Computed values

cubic YbHg (space group Pm-3m, cubic), neutral antisite ytterbium on the mercury sublattice (Yb_{Hg}), supercell of 32 atoms; HSE06 (remark: doubtful); density of states within about 0.4 eV of the Fermi level: 0.454 states/eV per atom
Hf3TaFe4 (space group P4/mmm), neutral Hf-on-Fe antisite (14-fold site), 32-atom cell; PBEsol; density of states within about 0.4 eV of the Fermi level: 0.748 states/eV per atom; spin polarisation near the Fermi level: 14.18 %; largest spin moment on one atom: 0.554 μB
hexagonal Mg2La (space group P63/mmc, hexagonal), lead substitutional on magnesium (Pb_{Mg}) (site 1 of 2), 1 out of 24; r2SCAN-L; density of states within about 0.4 eV of the Fermi level: 1.052 states/eV per atom
tetragonal BaPdSiGe2 (space group I4mm, tetragonal), arsenic substitutional on germanium (As_{Ge}), 1 out of 10; PBEsol; density of states within about 0.4 eV of the Fermi level: 0.344 states/eV per atom